DFT results

r²SCAN run on Bi1 In2 Pt4 Sb1 Ti4 (I4̄), under uniaxial strain of +3% in the [110] direction (remark: doubtful) finished: ⟨ε_∞⟩ = 20.57, directionally averaged long-wavelength refractive index = 4.536
HSE06+D3 run on C2 Cu1 N3 (Cmcm), +2% equibiaxial strain in (010) finished: theoretical minimum direct band gap = 4.091 eV, total energy per atom referenced to zero strain = 0.888 meV atom⁻¹, avg. in-plane stress (+ = tension) = 0.786 GPa
PBEsol run on Al2 Ga2 In3 P7 (R3m) finished: directional harmonic mean hole mass ⟨1/m_h*⟩⁻¹ = 0.223 m0, VRH shear modulus G = 40.00 GPa, Young's modulus (Voigt–Reuss–Hill average) = 102.1 GPa, C11 = 135.6 GPa, C12 = 48.56 GPa
PBEsol run on RuRh2Zn (P4/mmm) finished: intrinsic resistivity at 300 K = 10.2 μΩ-cm